| crystal | symmetry | system | method | binding energy from the valence band top [eV] |
|---|---|---|---|---|
| orthorhombic LaGaO3 | Pnma | O 1s | HSE06 hybrid DFT | 526.36 |
| Ga4As3P | P-43m | As 3d5/2 core level | HSE06 hybrid DFT | 40.00 |